Calculated properties

- m-ZrO2, Ga_{Zr}–Ga_{Zr} complex, in the q = -2 charge state: r2SCAN meta-GGA Bader charge of Zr (one atom 4.2 Å from the defect's centre) 2.65 e, Bader charge of O (one atom 4.4 Å from the defect's centre) -1.32 e
- ZrSiO4 [I41/amd], Y on Zr's site, charge -1, atom: Zr with 8 O at 2.10 to 2.34 Å, 3.6 Å from the defect: r2SCAN meta-GGA Bader charge of Zr (ground state) 2.75 e, change in the Bader charge of Zr (from the perfect crystal) 0.00 e
- Ti2CN [I41/amd], vacancy-mediated migration of Zr, ordered alloy, substitutional on the Ti site, paired with a Ti vacancy: r2SCAN meta-GGA Bader charge of Zr (in the lowest state) 2.08 e, magnetic moment of Zr (in the lowest state) 0 μB, relaxation volume (in the lowest state) 4.5 Å³, shortest Zr-N distance (in the lowest state) 2.16 Å, shortest Zr-C distance (in the lowest state) 2.18 Å
- monoclinic HfO2, La_{Hf}–Zr_{Hf} complex, charge -1, atom: Zr with 7 O at 1.97 to 2.26 Å, part of the defect: r2SCAN meta-GGA Bader charge of Zr (ground state) 2.64 e
- Ni2Si [Pnma], Zr_{Ni}, lowest-energy inequivalent site: r2SCAN meta-GGA Bader charge of Zr 1.54 e, magnetic moment of Zr 0 μB, relaxation volume 15.0 Å³, shortest Zr-Si distance 2.60 Å, shortest Zr-Ni distance 2.62 Å
- TaN [P-62m], Zr_{Ta}, lowest-energy inequivalent site: r2SCAN meta-GGA Bader charge of Zr 1.97 e, magnetic moment of Zr 0 μB, relaxation volume 3.0 Å³, shortest Zr-N distance 2.22 Å